First-principles data

| compound | symmetry | system | functional | remark | result | lab value |
|---|---|---|---|---|---|---|
| Sc₂GaIn₃N₆ | C2/m, No. 12 | - | PET-OMAD-S+D3(BJ) (machine-learned potential) | - | shear modulus (Hill average) 106.4 GPa; Young's modulus (Hill average) 272.1 GPa; highest zone-centre vibration of the computed cell 599.8 cm⁻¹; energy of mixing from ScInN2 and GaInN2 in the R-3m structure 16.70 meV/atom; Poisson's ratio (Hill average) 0.279; longitudinal speed of sound in a polycrystal 6.955 km/s | - |
| LiFeP | P4/nmm, No. 129 | (100) surface, 9.1 Å thick | DFT (LDA) | doubtful | computed band gap 0.00 eV | - |
| RuCoSi₂ | - | (001)-oriented film, thickness of about 9 Å, with substitution of the outermost Ru by Ni | DFT-PBEsol | - | work function 4.70 eV | - |
| orthorhombic tridymite (SiO₂) | C222₁, No. 20 | neutral missing Si atom, Si-rich case, periodic cell with 36 atoms | PET-OMat-S (machine-learned potential) | - | defect formation energy 14.72 eV | - |
| TaSb2 | C2/m | (001) surface, 14.3 Å film | DFT-PBEsol | - | work function 4.75 eV | - |
| TiSnSe₄ | P2/m, No. 10 | 2D slab, thickness of 4 layers | r²SCAN+SOC | doubtful: it includes the strain energy of another functional's geometry | cleavage energy 0.03 J/m² | - |
| Zr₂AlN | P6₃/mmc, No. 194 | - | PET-OMat-S (machine-learned potential) | - | energy of formation -1.13 eV per atom | - |
| Ge₂N₂O | - | (110)-oriented film, thickness of about 9 Å, with substitution of the outermost N by Sb | PBE+D3(BJ) | - | electron affinity 4.38 eV | - |
| ordered Al₀.₂₅Ga₀.₇₅P | P4̄3m, No. 215 | - | PET-MAD-S 1.6 (machine-learned potential) | - | volume 20.3 Å³ per atom | - |
| TiNbSi₄ | Amm2, No. 38 | neutral missing Nb atom, periodic cell with 30 atoms | vdW-DF-cx | - | density of states within about 0.4 eV of the Fermi level 0.317 states/eV per atom | - |
| TaNbP2 | Pc | - | DFT-PBE | doubtful: it includes the strain energy of another functional's geometry | energy of formation -1.01 eV per atom | - |
| Ga3As2N | Cmc21 | - | HSE06@PBE | - | computed band gap 1.48 eV | - |
| ScAlO₃ | R3c, No. 161 | - | rigid-ion Morse (force field) | - | elastic constant C44 95.62 GPa; Poisson's ratio (Hill average) 0.285; longitudinal speed of sound in a polycrystal 9.433 km/s; transverse speed of sound in a polycrystal 5.173 km/s; elastic Debye temperature 796.0 K | ScAlO3 (perovskite, Pnma): longitudinal speed of sound 10.08 km/s (isotropic aggregate value), transverse speed of sound 5.72 km/s (isotropic aggregate) |
| MnFe₅ | P2/m, No. 10 | (100) surface, 9.6 Å thick | DFT (LDA) | doubtful: it includes the strain energy of another functional's geometry | surface energy 3.30 J/m² | - |
| InS | P6₃/mmc, No. 194 | 2D slab, 1 layer thick | r²SCAN+D3(BJ) | - | cleavage energy 0.26 J/m² | - |
| Cu3Au-type PdCu₃ | - | (111) surface, 6.4 Å thick | DFT (LDA) | doubtful: it includes the strain energy of another functional's geometry | surface energy 1.93 J/m² | - |
| Zn₃SSe₂ | Cmc2₁, No. 36 | - | Stillinger-Weber (force field) | - | volume 21.9 Å³ per atom | - |
| InGaZnO₄ | Imma, No. 74 | neutral Zn-on-In antisite defect, periodic cell with 28 atoms | PBE+D3(BJ) | - | net spin moment of the cell 1 μB; largest spin moment on one atom 0.110 μB | - |
| NiRuSi₄ | P4/mmm, No. 123 | - | PET-OMat-S (machine-learned potential) | doubtful: the cell and its end members may not have kept one structure | energy of mixing from NiSi2 and RuSi2 in the Fm-3m structure -32.01 meV/atom | - |
| antifluorite K2PtCl6 | Fm-3m | neutral Cl vacancy, 36-atom cell, from the pure elements | DFT-PBE | doubtful: it includes the strain energy of another functional's geometry | defect formation energy 1.65 eV | - |
| Sr3Ca5 | I4/mmm | - | SevenNet-l3i5 (machine-learned potential) | - | volume 46.9 Å³ per atom | - |
| MgInAl₁₀ | C2/m, No. 12 | - | DFT-PBE | - | density 3.173 g/cm³; mean distance to the nearest neighbour 2.865 Å; lattice constant a 9.696 Å; lattice constant b 8.800 Å; lattice constant c 5.118 Å; β of the conventional cell 101.4 ° | - |
| face-centered cubic Ru | - | (111) surface, 19.6 Å thick | WC+SOC | - | density of states within about 0.2 eV of the Fermi level 1.193 states/eV per atom | - |
| 4H-ZnS | P63mc | In substituting for Zn (site 2 of 2), 25% In | DFT-PBE | doubtful | net spin moment of the cell 0.003 μB; largest spin moment on one atom 0.001 μB | - |